Calculated properties

r2SCAN predicts that an O atom (bonded to 3 In and 1 Zn; 3.77 Å from the defect) at an O vacancy (charge +2; the missing O was bonded to 1 In and 3 Zn; nearest metals Zn at 1.9 Å, Zn at 2.1 Å, In at 2.6 Å, Zn at 2.9 Å and Ga at 3.3 Å) in a-InGaZnO₄ (cooling rate 270 K/ps) (remark: not checked against measurements; a learned potential made the glass; includes a lasting rearrangement of the glass; without the cell's charged background, about 0.2 eV higher per unit of positive charge; with the core hole its sign may differ) has an initial-state O 1s core-level shift (CLS) from the mean O binding energy in the defect-free film of -0.17 eV and an initial-state O 1s core-level binding energy shift relative to the same atom in the defect-free structure of -0.60 eV.